Q: What does DFT-r2SCAN give for silicon nitride [No. 176] (β-Si$_3$N$_4$ prototype, compression ∥ [0001], all other σ$_{ij}$ = 0) (remark: not checked against measurements; in r2SCAN an instability sets in before the peak)?
A: The ratio of theoretical strength to Young's modulus (σ$_{th}$/E) is 0.505.